DFT results

r2SCAN+U with independent particles and r2SCAN+U's gap, at long wavelengths predicts that ZrVO3 in R3c, No. 161 has a long-wavelength birefringence in the independent-particle approximation of 0.062 and a long-wavelength refractive index (IPA) of 2.41. r2SCAN+U with independent particles and r2SCAN+U's gap, at long wavelengths gives CrVO4 in Cc a long-wavelength birefringence in the independent-particle approximation of 0.479 and a long-wavelength refractive index (IPA) of 3.02. r2SCAN with independent particles and HSE06's gap, at long wavelengths predicts that Si3F10 in P1, No. 1 has a long-wavelength birefringence in the independent-particle approximation of 0.144 and a long-wavelength refractive index (IPA) of 1.34. r2SCAN with independent particles and HSE06's gap, at long wavelengths gives Ba2ZrO3(TeO3) in Cm, No. 8 a long-wavelength birefringence in the independent-particle approximation of 0.060 and a long-wavelength refractive index (IPA) of 2.13. r2SCAN with independent particles and HSE06's gap, at long wavelengths gives Ca3Al2TiSi3O13F2 in P-1, No. 2 a long-wavelength birefringence in the independent-particle approximation of 0.056 and a long-wavelength refractive index (IPA) of 1.74. r2SCAN+U with independent particles and r2SCAN+U's gap, at long wavelengths predicts that La2CuAlO6 in R-3, No. 148 has a long-wavelength birefringence in the independent-particle approximation of 0.014 and a long-wavelength refractive index (IPA) of 2.62. r2SCAN with independent particles and HSE06's gap, at long wavelengths gives In2GaSiS3 in P-3m1, No. 164 a long-wavelength birefringence in the independent-particle approximation of 0.107 and a long-wavelength refractive index (IPA) of 2.68. r2SCAN+rVV10 with independent particles and HSE06's gap, at long wavelengths predicts that KNaAuSb in Pmmn, No. 59 has a long-wavelength birefringence in the independent-particle approximation of 0.919 and a long-wavelength refractive index (IPA) of 3.14.